First-principles data

- HgBi3 (I4/mmm): PBE formation energy 0.11 eV per atom
- orthorhombic ordered NiGe0.5Si0.5 (Pmn21): PBE formation energy -0.40 eV per atom
- orthorhombic Pb2CGe (Pmn21): r2SCAN formation energy 0.89 eV per atom
- tetragonal Ga3AsSb2 (I-4m2): LDA formation energy -0.16 eV per atom
- orthorhombic Si4C3Ge (Amm2): rev-vdW-DF2 formation energy 0.21 eV per atom
- GaAlPSb (Pmm2): revPBE (remark: doubtful: it includes the strain energy of another functional's geometry) formation energy -0.27 eV per atom
- orthorhombic ordered PbTe0.5Se0.5 (Pmc21): rVV10 formation energy -0.46 eV per atom
- orthorhombic Hg2BeSTe2 (Imm2): SevenNet-0 (machine-learned potential) (remark: doubtful: it relaxed to a cell whose proportions differ from the given one's by over 8%) formation energy -0.24 eV per atom